1. a-InGaZnO (In:Ga:Zn = 2:1:3), O atom (bonded to 2 In and 1 Ga; 1.78 Å from the defect) at interstitial H (charge +1; as a hydroxyl; nearest metals Ga at 2.4 Å, In at 2.6 Å, In at 2.7 Å, In at 2.8 Å and In at 3.1 Å): LAK on r²SCAN geometries (remark: such values missed their lab check; a learned potential made the glass) ¹⁷O quadrupolar coupling constant C_Q 3.77 MHz
2. orthorhombic TiSi₂ (space group Fddd), V_Si–H complex: r²SCAN+rVV10 on rescaled r²SCAN geometries (remark: not checked against measurements) log10 of the vacancy concentration per host atom required to trap 50% of the H at 100 °C -11.1, log10 of the vacancy concentration per host atom required to trap 50% of the H at 400 °C -6.2, log10 of the vacancy concentration per host atom required to trap 50% of the H at 800 °C -4.0
3. Cu (space group Fm-3m), free-standing 1.24 nm thick (111) film, 6 atomic layers, with 9 N atoms/nm² adsorbed in an ordered layer on the top face: RPBE on rescaled r²SCAN geometries (remark: this method missed its lab check on elements' work functions) (Φ_top + Φ_bottom)/2 5.49 eV
4. polar Pca2₁ phase of HfO₂ with 6.25 cat.% Pr and compensating vacancies on 1.56% of O sites, mechanically free, single Hf₃₀Pr₂O₆₃ SQS, monodomain, long axis as 1, polarization as 3, sign of P taken from the fluorite reference: r²SCAN+rVV10 (remark: not checked against measurements) stiffness coefficient C44 92 GPa, stiffness coefficient C55 85 GPa, stiffness coefficient C66 122 GPa
5. cubic BAs (space group F-43m), Si on B's site, charge +1, no free-carrier scattering, 1e20 defects/cm³: HSE06 (partly with r²SCAN force constants) + T-matrix and Boltzmann transport (remark: the same calculation in r2SCAN missed its lab check on dopants that give free carriers) 300 K lattice thermal conductivity with phonon MFPs boundary-limited to 20 nm 21.6 W m-1 K-1, 300 K lattice thermal conductivity with phonon MFPs boundary-limited to 100 nm 70.4 W m-1 K-1, 300 K lattice thermal conductivity with phonon MFPs boundary-limited to 1000 nm 188 W m-1 K-1
6. Mg substituting for Ga paired with O substituting for N at the 180° domain wall on (10-10) in wurtzite GaN, IDB* inversion domain boundary, zigzag, net defect charge 0e, x, y, z = (0.333, 0.667, 0) and (0.333, 0.667, -0.5) in the nonpolar parent phase, one defect in every 99 Å² of boundary: PBEsol on r²SCAN+rVV10 geometries (remark: not checked against measurements) defect–domain-wall binding energy (positive = attractive) -0.030 eV, magnitude of ΔE between the domains on either side of the wall 0.450 eV
7. gaseous GaMe(NEt2), name: (diethylamido)(methyl)gallium: ωB97X-D3(BJ) Ga Hirshfeld charge 0.31 e, total Hirshfeld charge of the methyl group -0.14 e, Hirshfeld charge of the diethylamido group -0.17 e, Hirshfeld atomic spin population of gallium 0.72, methyl Hirshfeld spin population 0.16, Hirshfeld spin population ρ_s(NEt₂) 0.12
8. bare Co(0001), reaction SiMe2(NMe2)2 → C6H17N2Si* + H* (by C-H scission; SiMe2(NMe2)2 = bis(dimethylamino)dimethylsilane), 0.84 nm² cell, gas at 10 Pa: transition-state theory on optB88-vdW//r²SCAN+rVV10 (remark: r2SCAN+rVV10 missed its lab check on sticking probabilities; crowded by its periodic images) activation energy of the reaction from the adsorbed state, from the local Arrhenius slope at 250 °C 0.57 eV, log10 of the rate constant from the adsorbed state in s⁻¹ at 250 °C 6.9, log10(k_rev/s⁻¹) at 250 °C 6.0, log10 γ (γ = reaction probability per collision) at 250 °C -2.3
9. tetragonal MoSi₂ (space group I4/mmm), unsupported nanowire of diameter 0.58 nm with its axis along [110], made, 9-atom Mo₃Si₆ repeat unit: r2SCAN (remark: partly reconstructed from the ideal cut) theoretical energy gap 0.27 eV
10. cubic Al₂Au (space group Fm-3m), V_Au–F complex: r²SCAN+rVV10 on rescaled r²SCAN geometries (remark: not checked against measurements) log10 of the vacancy concentration per host atom required to trap 50% of the F at 100 °C -26.2, log10 of the vacancy concentration per host atom required to trap 50% of the F at 400 °C -14.6, log10 of the vacancy concentration per host atom required to trap 50% of the F at 800 °C -9.2
11. polar Pca2₁ phase of HfO₂ with 6.25 cat.% Y and compensating vacancies on 1.56% of O sites, ε_biax = +3%, (111) film, one Hf₃₀Y₂O₆₃ SQS, monodomain, axes: 1 long, 3 along P (P = 0 in fluorite): LDA (remark: not checked against measurements) piezoelectric stress coefficient e31 -2.60 C m⁻², piezoelectric stress coefficient e32 -1.95 C m⁻², piezoelectric stress coefficient e15 -0.40 C m⁻², piezoelectric stress coefficient e24 0.78 C m⁻²
12. gaseous ReF5, name: rhenium pentafluoride: CCSD(T)//ωB97X-D3(BJ) (remark: not checked against measurements; a large triples correction) first vertical ionization energy 10.70 eV
13. clean Ru(0001), reaction RuCpEt(CO)2 → C9H9O2Ru* + H* (by C-H scission; RuCpEt(CO)2 = dicarbonyl(cyclopentadienyl)(ethyl)ruthenium) at a full inhibitor layer of acetylacetone (enol) (bound by Hacac → C5H7O2* + ½ H2; 2.5 per nm²), less one molecule per cell,, in-plane cell area 1.57 nm²: r²SCAN+rVV10 Bader charge of the reacting Ru atom at the transition state 0.07 e, Bader charge of the reacting C atom at the transition state -0.26 e, Bader charge of the reacting H atom at the transition state 0.02 e
14. ZrN (space group Fm-3m), Ag migration by the vacancy mechanism, on Zr's site, paired with a vacancy of Zr, rich limits set by the pure elements or spontaneous vacancies, ignoring other compounds: optB86b-vdW on r²SCAN geometries (remark: the same calculation in r2SCAN missed its lab check; diffusion in real samples may be far faster) Zr-rich activation energy for diffusion via equilibrium vacancies 6.17 eV, N-rich activation energy for diffusion via equilibrium vacancies 3.35 eV
15. low-cristobalite SiO₂(101) carrying 4.9 single (Q³) SiOH groups per 100 Å², reaction O-InMe2* + H → O-InMe(CH2)* + H2 (hydrogen abstraction by a radical; following O-H* + InMe3 → O-InMe2* + CH4; the grafted In is bonded to one O and one OH of the surface), A_cell = 1.63 nm²: r²SCAN+rVV10 ZPE contribution to E_a (from the adsorbed state) -0.07 eV, ZPE(TS) − ZPE(separated reactants) -0.07 eV, change in zero-point energy from isolated reactants to isolated products -0.10 eV
16. reactant-complex minimum on the gas-phase potential energy surface for the oxidative addition Mo(CO)₅ + SiH₂Cl₂ → MoH(SiHCl₂)(CO)₅, spin singlet: ωB97X-D3(BJ) Si-H bond length (bond that breaks during the reaction) 1.47 angstrom, Mayer bond order (MBO) of the Si–H bond cleaved during the reaction 0.95, d(Mo–Si) for the bond formed by the reaction 3.70 angstrom, bond order (Mayer) of the Mo–Si bond formed on going from reactants to products 0.00, d(Mo–H) for the bond formed by the reaction 3.76 angstrom, bond order (Mayer) of the Mo–H bond formed on going from reactants to products 0.00
17. H-passivated 4H-SiC(0001) with one H atom per top-layer Si, reaction Si-H* + BuSH → Si-SBu* + H2 (BuSH = butanethiol), in-plane cell area 0.98 nm²: ωB97M-V//r²SCAN+rVV10 with a CCSD(T) cluster correction (remark: r2SCAN+rVV10 missed its lab check on barriers; on the hexagonally stacked one of this polytype's two terraces) TS energy relative to separated reactants 2.05 eV
18. cubic CoSi (space group P2₁3), randomly located hydrogen interstitial defects (H_i), concentration of 3.1 per 100 host sites: PBEsol crystal density 6.80 g cm⁻³, volume dilatation referred to a perfect lattice of as many sites (uncertain by no less than 0.5 percentage points) 0.8 %
19. gaseous AlCl2(NEt2), name: dichloro(diethylamido)aluminium: ωB97X-D3(BJ) Al(center)–Cl(ligand) distance 2.084 angstrom, R_Al–N 1.750 angstrom, Cl–Al–Cl angle 119 deg, smallest Cl–Al–N bond angle 120 deg, maximum Cl–Al–N valence angle 121 deg
20. Cu₂O(100) surface bearing 5.6 bridging OH groups per nm², representing the native oxide of copper, reaction O-H* + HfCp(OMe)3 → O-Hf(OMe)3* + CpH (HfCp(OMe)3 = (cyclopentadienyl)trimethoxohafnium), in-plane cell area 1.43 nm²: HSE06-D3(BJ)//r²SCAN+rVV10 (remark: not checked against measurements) energy of the adsorbed products relative to the separated reactants -1.32 eV, net reaction energy with reactants and products at infinite separation -0.84 eV, ΔE_des (gaseous product) 0.49 eV
21. elementary reaction Ta(CH₃)₃Cl₂* + H* → Ta(CH₃)₂Cl₂* + CH₄* on ε-TaN(10-11) with N termination: harmonic transition-state theory on rev-vdW-DF2 (remark: this method missed its lab check on barriers; a lower path, on which other bonds change too, may exist; a much lower path may exist) log10 of the forward reaction rate per site in s⁻¹ at unit coverages and 200 °C -5.1, log10 of the forward reaction rate per site in s⁻¹ at unit coverages and 300 °C -2.0, log10 of the forward reaction rate per site in s⁻¹ at unit coverages and 400 °C 0.3, log10 k_b (s⁻¹ per site, unit coverages) at 300 °C -4.9
22. gaseous NbF4Cl⁺, doublet, cation of: chlorotetrafluoroniobium: ωB97X-D3(BJ) smallest niobium–fluorine internuclear separation (central atom to ligand) 1.790 angstrom, maximum centre-to-ligand Nb–F distance 1.803 angstrom, R_Nb–Cl 2.776 angstrom, smallest Cl–Nb–F bond angle 75 deg, maximum Cl–Nb–F valence angle 176 deg, smallest angle between two Nb–F bonds at the same Nb atom 101 deg
23. the aqueous oxidation of the Ge-H bond of GeH(GeH3)2-H (a cluster model of germanium) by HO2⁻, 1 further explicit water, etchant at 1 mol/L, one-step oxidation: ωB97M-V/C-PCM//B3LYP-D4 (remark: this method missed its lab check; probably too high, as this functional overestimates saddles with a long O-O bond; with so few waters the separated reactants lie too high, so the etchant seems too reactive) G(TS) − G(separated reactants) at 25 °C for forming Ge-O and H-O while breaking Ge-H and O-O 130.6 kJ/mol
24. Rh(acac)(cod) adsorbed on Rh(111) precovered with 10.2 H per nm², 1.57 nm² cell, acac: acetylacetonate, cod: 1,5-cyclooctadiene: RPBE//rev-vdW-DF2 (remark: the same calculation in rev-vdW-DF2 missed its lab check on clean surfaces) adsorption energy (negative values indicate binding) 0.88 eV, E_ads − E_ads(clean surface), positive if weaker 0.38 eV
25. gaseous InMe2(NH2), name: amidodimethylindium: ωB97M-V without VV10//ωB97X-D3(BJ) (remark: not checked against measurements) mean static electronic polarizability ⟨α⟩ 11.0 Å^3
26. a-GeS₂, reaction Ge-S + H2O → Ge-OH + H-S of one molecule with one Ge-S bond, at one typical 2.23 Å bond of the attacked GeS4 unit, leaving S shared by 2 Ge with a bond angle of 109°, transition-state values: r²SCAN+rVV10 (remark: a learned potential made the glass) Ge–S distance (attacked atom to leaving atom) 3.05 angstrom, r(Ge_attacked–O_molecule) 1.94 angstrom, O(molecule)–H(transferred) distance 1.06 angstrom, r(leaving S···transferred H) 1.83 angstrom
27. single Sn atom on suspended single-layer GaS with one V_S in the top face, at its adsorption site for approach from above: r²SCAN+rVV10 Bader charge of Sn 0.20 e, Hirshfeld moment on Sn 0.76 μ_B, total spin moment M_tot 2 μ_B, distance of closest approach between Sn and Ga atoms 2.83 angstrom
28. a-InGaZnO (In:Ga:Zn = 1:2:1), O atom (bonded to 1 In and 2 Ga; 2.76 Å from the defect) at interstitial H (charge -1; as a hydroxyl; nearest metals Ga at 2.3 Å, Zn at 2.3 Å, In at 2.6 Å, Ga at 2.8 Å and Ga at 3.0 Å): HSE06 on r²SCAN geometries (remark: such values missed their lab check; a learned potential made the glass; it may ionize in a larger cell; metals trap two of the electrons, and in HSE06 such forms are almost never as stable as charge +1) ¹⁷O quadrupolar coupling constant C_Q 6.80 MHz
29. monoclinic HfO2 (space group P21/c), Se on O's site, on the O site with 4 Hf neighbours at a mean 2.20 Å, net spin 0 μB at charge +4 and 1 μB at charge +3, in a metastable form at charge +3: r2SCAN (remark: it has rearranged away from the named sites; one charge is never the lowest (negative U); the host also self-traps holes; such energies were too low in their lab check) E_abs for hole photoemission to the valence band from q = +4 (vertical) 3.64 eV
30. saddle point for the gas-phase SiH₂Cl₂ + (CH₃)₂NNH₂ → SiHCl₂NHN(CH₃)₂ + H₂ protonolysis reaction, on the singlet potential energy surface: ωB97X-D3(BJ) forming H-H bond distance 1.10 angstrom, MBO(H–H) for the bond being formed 0.41
31. gas-phase dissociative ionization e⁻ + ZnEt(NMe2) → ZnEt + NMe2⁺ + 2 e⁻: PBE0-D3(BJ)//ωB97X-D3(BJ) (remark: not checked against measurements; a ground state's spin is unsure; the ion is taken intact, though it has a lower isomer) thermodynamic threshold (T = 0 K) 11.43 eV
32. otherwise clean Si(001)-2×1 with in-plane strain ε∥ = −1.5%, reaction BH2* → BH* + H* (decomposition of an adsorbed fragment; the group's H moves to a surface Si atom that is three or more bonds from its site, and its B atom bonds to a surface Si atom that is two bonds from its site) at the two atoms of one dimer (Si-BH2 and Si-H), in-plane supercell area 2.29 nm²: r²SCAN+rVV10 (remark: this method missed its lab check on barriers; a lower path may exist; a state with two lone dangling bonds may have a lower, spin-polarized form; the surface rearranged as it relaxed) activation energy from the start of the reaction path 1.88 eV, activation energy of the reverse reaction 2.42 eV